Simulation summary

SCAN run on monoclinic SnGe11 (Pm), neutral Ge monovacancy (V(Ge)) (site 2 of 11), 24-atom cell, Sn-rich (remark: doubtful: it includes the strain energy of another functional's geometry) finished: formation energy = 1.7 eV